Computed values

With r2SCAN meta-GGA, we obtain for manganese substituted on a Si site at the CSL interface between C54-type TiSi2(001) and N-terminated wurtzite AlN(000-1) (on Si site 2.9 Å from the interface plane, solute coverage 1 atom/0.79 nm², coincidence of 4:9 surface cells, twist angle 0.1°, in-plane strain in AlN of 2.5% and 1.9%, axes ordered a < b < c) (remark: not checked against measurements; an idealized interface, with no sites tried inside the AlN) a solute segregation energy, referenced to a substitutional site in bulk TiSi2 (negative values favour segregation) of -1.73 eV. With r2SCAN meta-GGA, we obtain for the C54 TiSi2(001)/3C-SiC(111) (Si-terminated) coincidence interface with Ta at a substitutional Ti site (one solute atom in 0.59 nm², cells matched 3:7 at the surfaces, in-plane twist 10.7°, SiC strains 1.6% and 1%, abc setting ordered shortest to longest) (remark: not checked against measurements; an idealized interface, with no sites tried inside the SiC) an energy of the solute at its most stable segregation site minus that on a substitutional site in bulk TiSi2 of 0.15 eV. With RPBE, we obtain for Mn substituting for Ti at the coincidence interface of C54 TiSi2(001) with Ti-terminated TiN(111) (one solute atom per 1.38 nm², matched at 7:19 surface cells, rotated by 4.2°, TiN strained by -3.1% and -3.6%, with a the shortest axis and c the longest) (remark: not checked against measurements; an idealized interface, with no sites tried inside the TiN; the host has moments that may be an artifact; the interface was relaxed in a higher electronic state) an energy of the solute at its most stable segregation site minus that on a substitutional site in bulk TiSi2 of -0.87 eV.